DFT results

crystal & symmetry & functional & calculated band gap [eV] \\
\hline
PdAsS & P2$_1$3 & r2SCAN+rVV10 & 0.0 \\
AcTeBr & Pmmn & DFT-HSE06 & 2.8 \\
TaO(PO$_4$) & Cc & DFT-HSE06 & 5.4 \\
low-pressure Mg$_3$BN$_3$ & - & DFT-HSE06 & 2.6 \\